Calculated properties

## a-TiO2 (4.1 OH/nm²), MoCl5 adsorbed on a full inhibitor layer of 3-hexyne (bound by hexyne + H* → C6H11*; 2.7 per nm²), 1.46 nm² cell
HSE06-D3(BJ)//r2SCAN+rVV10 results
remark: not checked against measurements; one patch of a glass that a learned potential made
molecular adsorption energy (negative if bound): -1.31 eV

## Mo2CoB2 (space group #71)
HSE06 results
remark: not checked against measurements; this method has a lower state, which isn't used
product ρλ of resistivity and mean free path (constant mean free path, along a): 11.2 ×10⁻¹⁶ Ω m²
product ρλ of resistivity and mean free path (constant mean free path, along b): 7.47 ×10⁻¹⁶ Ω m²
product ρλ of resistivity and mean free path (constant mean free path, along c): 14.8 ×10⁻¹⁶ Ω m²
product ρλ of resistivity and mean free path (constant mean free path, averaged over directions): 10.3 ×10⁻¹⁶ Ω m²

## an adlayer of atomic F on Ni/Si-terminated NiSi(010) (axes b < a < c), 1.16 nm² cell
optB88-vdW//rev-vdW-DF2 results
remark: not checked against measurements; at best metastable in rev-vdW-DF2; lies above a mixture of thinner and denser layers in rev-vdW-DF2
mean formation energy per adsorbate (7.8 per nm², against F2(g)): -4.13 eV
mean formation energy per adsorbate (8.7 per nm², against F2(g)): -4.01 eV

## the fourth intermediate in the aqueous cleavage of the Si-O bond of Si(OSiH3)2(OCH3)-OSiH3 (a cluster model of SiO2) by water, 3 further explicit waters, in pure water, associative path; at this point: adduct
B3LYP-D4/C-PCM results
Si-O distance (bond to the leaving group): 1.976 Å

## rutile TiO2 with 2 Sc for Ti and 1 O vacancy in 8 formula units, lowest arrangement found, (101) film clamped to the lattice of SnO2, space group P1, the ideal rutile cell's axes
PBEsol on r2SCAN+rVV10 geometries results
remark: not checked against measurements
mean Born effective charge of Ti along a: 5.21 e
mean Born effective charge of Ti along b: 5.24 e
mean Born effective charge of Ti along c: 6.13 e
mean Born effective charge of Sc along a: 4.05 e
mean Born effective charge of Sc along b: 4.08 e
mean Born effective charge of Sc along c: 5.01 e

## 3C-SiC, Sn substituting for C (SnC), neutral, 1e20 defects/cm³
PBEsol (partly with r2SCAN force constants) + T-matrix and Boltzmann transport results
remark: the same calculation in r2SCAN missed its lab check; may not be converged in the phonon mesh
lattice thermal conductivity at 300 K (free paths limited by boundaries to 20 nm): 27.8 W/(m K)
lattice thermal conductivity at 300 K (free paths limited by boundaries to 100 nm): 57.9 W/(m K)
lattice thermal conductivity at 300 K (free paths limited by boundaries to 1000 nm): 89.5 W/(m K)

## Cl-terminated Si0.75Ge0.25(001)-(2×1), pseudomorphically strained to Si (−1.0%), reaction H2(g) + Cl* → H* + HCl(g) (exchange with a surface group; the two bonds swap partners) at a surface Si atom, 2.36 nm² cell
r2SCAN+rVV10 results
remark: not checked against measurements; one random arrangement of the alloy
adsorption energy before reaction (negative if bound): -0.03 eV
reaction energy (from the separated reactants to the separated products): 0.77 eV
reaction energy (from the separated reactants to the adsorbed products, before desorption): 0.60 eV
desorption energy of the gaseous product: 0.18 eV

## isolated neutral Mn–Ni atom pair, lowest electronic state found, relative to the separate atoms
scalar-relativistic CCSD(T) results
remark: not checked against measurements
interaction energy (1.3 Å apart): 15.40 eV
interaction energy (2 Å apart): -0.349 eV

## Ti4 cluster on Ru(0001), lowest flat-lying form
r2SCAN+rVV10 results
shortest Ti-Ti distance within the cluster: 3.18 Å
shortest distance to a surface Ru atom: 2.25 Å
net Bader charge on the cluster: 4.01 e
net Hirshfeld spin moment on the cluster: 0.0 μB
adhesion energy against the free cluster frozen in this shape (positive if bound): 18.95 eV

## Zn4SeS3 (space group P-43m), As on Se's site, an ordered alloy
r2SCAN with HSE06 band edges + a polaron self-interaction correction results
remark: may be too deep; the host's gap may be too narrow; this method missed its lab check
transition level above valence band (0/-1): 1.04 eV
transition level below conduction band (0/-1): 1.99 eV

## GaAs, Ta substituting for Ga (TaGa), neutral, 2 unpaired electrons, 1e20 defects/cm³
r2SCAN + T-matrix and Boltzmann transport results
remark: this method missed its lab check; leaves out scattering by the defect's spin or reorientation
mean phonon-defect scattering rate from the force-constant change alone (0.5 THz): 0.024 ns⁻¹
mean phonon-defect scattering rate from the force-constant change alone (1 THz): 0.46 ns⁻¹
mean phonon-defect scattering rate from the force-constant change alone (1.5 THz): 3.6 ns⁻¹
mean phonon-defect scattering rate from the force-constant change alone (2 THz): 23 ns⁻¹
mean phonon-defect scattering rate from the force-constant change alone (3 THz): 17 ns⁻¹
mean phonon-defect scattering rate from the force-constant change alone (4 THz): 2.7 ns⁻¹

## reaction Al(CH3CH(CH2)CH3)(N(CH3)2)* → Al(N(CH3)2)* + CH3CH(CH2)CH3* on Al-terminated γ-TiAl(110)
harmonic transition-state theory on RPBE//rev-vdW-DF2 results
log10 of the forward rate constant in s⁻¹ (200 °C): 3.7
log10 of the forward rate constant in s⁻¹ (300 °C): 5.3
log10 of the forward rate constant in s⁻¹ (400 °C): 6.4
log10 of the backward rate constant in s⁻¹ (300 °C, per site at unit coverages): 11.6

## amorphous multicomponent oxide with In, Ga and Zn cations in a mole ratio of 2:1:2, In atom (bonded to 6 O at 2.11 to 2.28 Å), defect-free, quenched sample 4
r2SCAN with semicore states results
remark: such values missed their lab check, which had only other elements; a learned potential made the glass
quadrupole coupling C_Q of ¹¹⁵In: 155 MHz

## diamond cubic Si (space group Fd-3m), interstitial N, net spin 0 μB at charge +1 and 1 μB at charge 0
r²SCAN results
remark: other motions may carry the capture; the carrier changes its orbital on the way; such barriers missed their lab check, and real ones can be far lower
Marcus capture barrier (electron capture at charge +1): 0.39 eV

## gas-phase dissociation GeCl3(NEtMe) → GeCl3 + NEtMe
B2GP-PLYP-D3(BJ)//ωB97X-D3(BJ) results
remark: not checked against measurements
bond dissociation energy at 0 K: 3.14 eV

## SiH3Cl(ads) on CoSi2(111) with Si termination and a precoverage of 16.1 Si/nm², 1.12 nm² cell
rev-vdW-DF2 results
remark: this method missed its lab check on clean surfaces
adsorption energy (negative if bound): -0.27 eV
change in adsorption energy from the clean surface (positive if weaker): 0.02 eV

## cleavage of the Si–O bond by aqueous F⁻ in the Si(OH)F2-OSiH3 cluster model of SiO2, 1 further explicit water, etchant at 1 mol/L, associative path
DLPNO-CCSD(T)/CBS//B3LYP-D4 plus ωB97M-V/SMD solvation results
remark: this method missed its lab check; with so few waters the separated reactants lie too high, so the etchant seems too reactive
Gibbs energy barrier at 25 °C (largest rise from the reactants or any minimum reached first): 78.9 kJ/mol
log10 of the Eyring rate per bond in s⁻¹ (25 °C, 1 mol/L of etchant): -1.0

## N segregant at the Ti-terminated Rh(111)/TiN(111) coincidence interface, one solute atom per 1.00 nm², matched at 16:13 surface cells, rotated by 13.9°, TiN strained by -0.4% and -0.4%
r²SCAN results
remark: not checked against measurements; an idealized interface, with no sites tried inside the TiN; the conductor would break within itself first
free-surface segregation energy from an interstitial site in bulk Rh (negative if bound) (solute on the Rh fracture surface): -2.24 eV

## monoclinic HfO2 (space group #14), Co in an interstitial position (Co_i), charge +1, spin 1, about Ci symmetry, nucleus: O with 4 Hf at 2.16 to 2.26 Å, 3.1 Å from the atom with the most spin, mean of 2 alike
DD-PBE0 on HSE06 geometries results
isotropic ¹⁷O hyperfine coupling a: 0.59 MHz
axial ¹⁷O hyperfine coupling b (A∥ = a + 2b): -0.28 MHz
quadrupole coupling eQVzz/h of ¹⁷O: -0.58 MHz
net spin on the atom (in its Voronoi cell): -0.003 electrons

## Ce-substituted Pca2₁ HfO2, 6.25% of cation sites, (001) film at 0% biaxial strain, one quasi-random Hf30Ce2O64 cell, uniform polarization reversal with the polar and spacer layers swapping roles
r2SCAN+rVV10 results
volume per cation site (at the transition state): 33.65 Å³
theoretical band gap (at the transition state): 2.69 eV

## amorphous Ga2O3, O atom (neighbours Ga at 1.83 Å (which has 4 O), Ga at 1.87 Å (4 O), Ga at 1.90 Å (4 O); 2.7 Å from the defect) at interstitial H (charge 0; as a hydroxyl; nearest metals Ga at 2.1 Å, Ga at 2.5 Å, Ga at 2.6 Å, Ga at 3.0 Å and Ga at 3.0 Å)
r²SCAN results
remark: a learned potential made the glass; it may ionize in a larger cell; this form is never the stable one in HSE06
net s spin on the atom (in its PAW sphere): 0.011 electrons
net p spin on the atom (in its PAW sphere): 0.045 electrons

## amorphous multicomponent oxide with In, Ga and Zn cations in a mole ratio of 1:2:1, O atom (neighbours Ga at 1.86 Å (which has 4 O), In at 2.13 Å (5 O), In at 2.23 Å (5 O), In at 2.31 Å (6 O); 2.62 Å from the defect) at an O vacancy (charge +2; the missing O was bonded to 1 In and 2 Ga; nearest metals Ga at 2.0 Å, In at 2.4 Å, Ga at 2.6 Å, Zn at 2.6 Å and In at 3.2 Å)
HSE06 ΔSCF on r2SCAN geometries results
remark: not checked against measurements; a learned potential made the glass; includes a lasting rearrangement of the glass; without the cell's charged background, about 0.2 eV higher per unit of positive charge
core-level O 1s binding-energy shift (relative to its element's mean in the defect-free film): 0.26 eV

## polar orthorhombic (Pca21) Hf0.5Zr0.5O2 with N on 3.12% of the anion sites and compensating vacancies on 1.56% of the O sites, (001) film at 0% biaxial strain, one quasi-random Hf16Zr16O61N2 cell
r2SCAN+rVV10 results
mean Bader charge of Hf: 2.72 e
mean Bader charge of Zr: 2.67 e
mean Bader charge of O: -1.36 e
mean Bader charge of N: -1.71 e

## Cu2O(100) with 5.6 bridging OH per nm² (a model of copper's native oxide), carrying the product of RuCp2 → C10H9Ru* + H* (by C-H scission, and then H2O leaves to the gas, taking the surface's OH with it), reaction Ru(C5H5)(C5H4)* + H2 → RuH(C5H4)* + CpH, 1.43 nm² cell
optB88-vdW//r2SCAN+rVV10 results
remark: not checked against measurements; the precursor's own reaction is doubtful
activation barrier (from the adsorbed state): 1.59 eV
transition-state energy (relative to the separated reactants): 1.48 eV
reaction energy (from the separated reactants to the adsorbed products): 1.25 eV
reaction energy (from the separated reactants to the separated products): 2.41 eV
desorption energy of the gaseous product: 1.16 eV